A nanosheet of ZrPtS<sub>2</sub>Se<sub>2</sub> (on the lattice of ZrSnS2Se2) was studied in PBE (remark: doubtful), where its E<sub>vac</sub> − E<sub>VBM</sub> equals 5.8 eV.
Bi<sub>2</sub>PbTiO<sub>6</sub> (space group Pmm2) was studied in PBEsol, where its V/N equals 17 Å³/atom.